O5 Sr1 Zr2 in Pnma, carriers: electrons, level: amset-hse06, length: 16, thickness: 5, oxide: 1, gates: 2, supply: 0.7, off: -8 by DEVSIM, from AMSET on HSE06's bands → on-state drain current per unit width of the n-channel device 209 μA/μm